the reaction Sc(Me-amd)Cp2(g) + 2 [AlI3]2(g) + 5 H2(g) → Al3Sc(s) + AlCp(g) + CpH(g) + CH3NCCH2(g) + HCN(g) + 12 HI(g), Me-amd: N,N'-dimethylacetamidinate
functional: ωB97M-V with measured sublimation enthalpies and rev-vdW-DF2's formation energy of the solid
remark: this method missed its lab check
reaction enthalpy at 298 K: 19.50 eV

the reaction Mo(acac)3(g) + 9/2 O2(g) → Mo(s) + 15 CO(g) + 21/2 H2(g), acac: acetylacetonate
functional: ωB97M(2) with measured sublimation enthalpies
remark: the same calculation in ωB97M-V missed its lab check
reaction enthalpy at 298 K: -4.17 eV

the reaction CoH(PF3)4(g) + AlI3(g) → CoAl(s) + 4 PF3(g) + 1/2 H2(g) + 3/2 I2(g)
functional: ωB97M(2) with measured sublimation enthalpies and rev-vdW-DF2's formation energy of the solid
remark: the same calculation in ωB97M-V missed its lab check
reaction enthalpy at 298 K: 6.03 eV

reaction Co(EtCp)2(g) + 2 SiH2Cl2(g) → CoSi2(s) + 2 cyclo[C(CHCH3)CHCHCHCH](g) + H2(g) + 4 HCl(g)
functional: ωB97M(2) with measured sublimation enthalpies and rev-vdW-DF2's formation energy of the solid
remark: the same calculation in ωB97M-V missed its lab check
reaction enthalpy at 298 K: 4.70 eV

reaction 5/2 [AlCl3]2(g) + TiF4(g) + 7/2 H2(g) → TiAl(s) + 4 AlCl2F(g) + 7 HCl(g)
functional: ωB97M(2) with measured sublimation enthalpies and rev-vdW-DF2's formation energy of the solid
remark: the same calculation in ωB97M-V missed its lab check
reaction enthalpy at 298 K: 9.73 eV

reaction Ir(acac)(CO)2(g) + 3 NH3(g) → Ir(s) + 3 HCN(g) + 4 CO(g) + 13/2 H2(g), acac: acetylacetonate
functional: ωB97M-V with measured sublimation enthalpies
remark: this method missed its lab check
reaction enthalpy at 298 K: 8.24 eV

reaction Mo((CH3)3CN)2(N(CH3)2)2(g) + Si2H6(g) → MoSi2(s) + 2 CH3C(CH2)CH3(g) + 2 CH3NCH2(g) + 5 H2(g) + N2(g)
functional: ωB97M(2) with measured sublimation enthalpies and rev-vdW-DF2's formation energy of the solid
remark: the same calculation in ωB97M-V missed its lab check
reaction enthalpy at 298 K: 0.61 eV

reaction Ti(C6H6)2(g) + 3 Al(CH3)3(g) + 9/2 H2(g) → Al3Ti(s) + 2 C6H6(g) + 9 CH4(g)
functional: ωB97M(2) with measured sublimation enthalpies and rev-vdW-DF2's formation energy of the solid
remark: the same calculation in ωB97M-V missed its lab check
reaction enthalpy at 298 K: -6.80 eV

reaction Ni(dmap)2(g) + 2 SiH2I2(g) → NiSi2(s) + 2 CH3N(CH3)CH2C(CH3)O(g) + H2(g) + 4 HI(g), dmap: 1-dimethylamino-2-propoxide
functional: CCSD(T) with measured sublimation enthalpies and rev-vdW-DF2's formation energy of the solid
reaction enthalpy at 298 K: 2.41 eV

the reaction Ru(EtCp)(dmpd)(g) + 38 O3(g) → Ru(s) + 14 CO2(g) + 38 O2(g) + 10 H2O(g), dmpd: 2,4-dimethylpentadienyl
functional: ωB97M-V with measured sublimation enthalpies
remark: this method missed its lab check
reaction enthalpy at 298 K: -153.94 eV

reaction Pt(CH3)2(cod)(g) + SiH4(g) → PtSi(s) + 5 C2H2(g) + 6 H2(g), cod: 1,5-cyclooctadiene
functional: ωB97M-V with measured sublimation enthalpies and rev-vdW-DF2's formation energy of the solid
remark: this method missed its lab check
reaction enthalpy at 298 K: 9.22 eV

reaction Al(CH3CH(CH2)CH3)3(g) + Rh(CH2CHCH2)3(g) → RhAl(s) + 3 CH3C(CH2)CH3(g) + 3 CH2CCH2(g) + 3 H2(g)
functional: CCSD(T) with measured sublimation enthalpies and rev-vdW-DF2's formation energy of the solid
reaction enthalpy at 298 K: 3.14 eV

reaction 4 [Al(N(CH3)2)3]2(g) + TaI5(g) → Al3Ta(s) + 5 Al(N(CH3)2)2I(g) + 7 HN(CH3)2(g) + 7 CH3NCH2(g)
functional: ωB97M-V with measured sublimation enthalpies and rev-vdW-DF2's formation energy of the solid
remark: this method missed its lab check
reaction enthalpy at 298 K: 16.56 eV

reaction Rh(hfac)(CO)2(g) + 3 HCOOH(g) → Rh(s) + 10 CO(g) + 1/2 H2(g) + 6 HF(g), hfac: hexafluoroacetylacetonate
functional: ωB97M-V with measured sublimation enthalpies
remark: this method missed its lab check
reaction enthalpy at 298 K: 3.02 eV

the reaction Ti(CH3)Cl3(g) + 4 Si2Cl6(g) + 2 H2(g) → TiSi2(s) + 6 SiCl4(g) + CH4(g) + 3 HCl(g)
functional: CCSD(T) with measured sublimation enthalpies and rev-vdW-DF2's formation energy of the solid
reaction enthalpy at 298 K: -0.09 eV

formation of Ni(s) and 4 PF<sub>3</sub>(g) from Ni(PF<sub>3</sub>)<sub>4</sub>(g)
functional: CCSD(T) with measured sublimation enthalpies
reaction enthalpy at 298 K: 1.87 eV

the reaction Ni(CO)4(g) + SiH3CH3(g) → NiSi(s) + 4 CO(g) + H2(g) + CH4(g)
functional: ωB97M(2) with measured sublimation enthalpies and rev-vdW-DF2's formation energy of the solid
remark: the same calculation in ωB97M-V missed its lab check
reaction enthalpy at 298 K: 2.62 eV

the reaction 1/2 [RhCl(CO)2]2(g) + 2 SiH2I2(g) → RhSi(s) + SiI4(g) + 2 CO(g) + 3/2 H2(g) + HCl(g)
functional: ωB97M(2) with measured sublimation enthalpies and rev-vdW-DF2's formation energy of the solid
remark: the same calculation in ωB97M-V missed its lab check
reaction enthalpy at 298 K: -0.68 eV

the reaction 5 Al(CH3CH(CH2)CH3)3(g) + TaF5(g) → Ta(s) + 5 Al(CH3CH(CH2)CH3)2F(g) + 5/2 CH3CH(CH3)CH3(g) + 5/2 CH3C(CH2)CH3(g)
functional: ωB97M-V with measured sublimation enthalpies
remark: this method missed its lab check
reaction enthalpy at 298 K: -1.93 eV

reaction Ru(acac)2(CO)2(g) + 4 Al(CH3)2Cl(g) + H2(g) → RuAl2(s) + 2 Al(CH3)Cl2(g) + 2 CH3CCC(CH3)O(g) + 2 CO(g) + 6 CH3(g) + 2 H2O(g), acac: acetylacetonate
functional: ωB97M-V with measured sublimation enthalpies and rev-vdW-DF2's formation energy of the solid
remark: this method missed its lab check
reaction enthalpy at 298 K: 13.44 eV

reaction 3 IrCp(CO)2(g) + 5/2 Si2H6(g) → Ir3Si5(s) + 3 CpH(g) + 6 CO(g) + 6 H2(g)
functional: ωB97M(2) with measured sublimation enthalpies and rev-vdW-DF2's formation energy of the solid
remark: the same calculation in ωB97M-V missed its lab check
reaction enthalpy at 298 K: -1.55 eV